Computed values

Calculations on intermetallic Sc₂ZrRe₃Os₂ in R3̄m, #166 with r2SCAN meta-GGA yield a magnetization M of 0.0 Bohr magnetons per atom. Calculations on the calcium zirconium oxide Ca₂Zr₃O₈ in P1̄, #2 with r2SCAN meta-GGA yield a magnetization M of 0.0 Bohr magnetons per atom. Calculations on the calcium cadmium zinc arsenide CaCdZnAs₂ in P3m1, #156 with r2SCAN meta-GGA yield a magnetization M of 0.0 Bohr magnetons per atom. With r2SCAN meta-GGA, we obtain for the molybdenum iridium boride MoIrB in Pnma, #62 a magnetization M of 0.0 Bohr magnetons per atom. Calculations on BaSrTa2O7 in Immm with r2SCAN meta-GGA yield a magnetization M of 0.0 Bohr magnetons per atom. With r2SCAN meta-GGA, we obtain for the niobium cobalt silicide Nb₂CoSi₂ in Immm, #71 (remark: the magnetic order is undecided) a magnetization M of 0.1 Bohr magnetons per atom. Calculations on intermetallic RuPtBi₆ in Pmn2₁, #31 with r2SCAN meta-GGA yield a magnetization M of 0.0 Bohr magnetons per atom. With r2SCAN+rVV10, we obtain for Ac₃Ba₂O₂N₂H in I4/mmm, #139 a magnetization M of 0.0 Bohr magnetons per atom. Calculations on the tin niobium sulfide SnNb₆S₁₄ in R3, #146 with r2SCAN+rVV10 yield a magnetization M of 0.0 Bohr magnetons per atom. Calculations on InIrS3 in R3m with optB86b-vdW yield a magnetization M of 0.0 Bohr magnetons per atom. With GGA-PBEsol, we obtain for LaY35UMo5O72 in P1 a magnetization M of 0.0 Bohr magnetons per atom. Calculations on intermetallic Pt₅Ag₂In in P4/mmm, #123 with r2SCAN meta-GGA yield a magnetization M of 0.0 Bohr magnetons per atom. Calculations on NaNbO2 in R-3m with GGA-PBEsol yield a magnetization M of 0.0 Bohr magnetons per atom. Calculations on Ni2Pd4GaSi5 in Pmc21 with r2SCAN meta-GGA yield a magnetization M of 0.0 Bohr magnetons per atom. Calculations on intermetallic Ti₁₆Ru₁₅Ag in Fm3̄m, #225 with r2SCAN meta-GGA yield a magnetization M of 0.0 Bohr magnetons per atom. With r2SCAN+D4, we obtain for Ge5As2Te8 in P-3m1 a magnetization M of 0.0 Bohr magnetons per atom. With r2SCAN meta-GGA, we obtain for YSc3O6 in P21/m a magnetization M of 0.0 Bohr magnetons per atom. With r2SCAN+rVV10, we obtain for PtSbTe in P2₁3, #198 a magnetization M of 0.0 Bohr magnetons per atom. Calculations on InMgAsTe in Pmn2₁, #31 with r2SCANh yield a magnetization M of 0.0 Bohr magnetons per atom. Calculations on NaLi10Ca4NbSi4S20 in I-42m with r2SCAN+rVV10 yield a magnetization M of 0.0 Bohr magnetons per atom. Calculations on the yttrium indium oxide YInO₂ in R3̄m, #166 with r2SCAN+rVV10 yield a magnetization M of 0.0 Bohr magnetons per atom. With r2SCAN+rVV10, we obtain for the potassium molybdenum oxide K₂MoO₄ in Fd3̄m, #227 a magnetization M of 0.0 Bohr magnetons per atom. With r2SCAN meta-GGA, we obtain for the silver niobium oxide AgNb₂O₆ in Immm, #71 a magnetization M of 0.0 Bohr magnetons per atom. Calculations on the copper manganese sulfide CuMnS₂ in Cm, #8 with r2SCAN meta-GGA yield a magnetization M of 0.0 Bohr magnetons per atom.